{"compound": "Zn2CoFeHf8", "space_group": "I4/mmm, No. 139", "method": "DFT-PBEsol", "energy relative to the composition-weighted average of Hf4FeZn and Hf4CoZn in their P4/mmm forms [meV per atom]": 0.511, "ν (Hill average)": 0.302, "aggregate compressional wave velocity VP [km/s]": 4.045, "polycrystalline transverse sound velocity [km/s]": 2.154, "elastic-constant Debye temperature TD [K]": 273.3}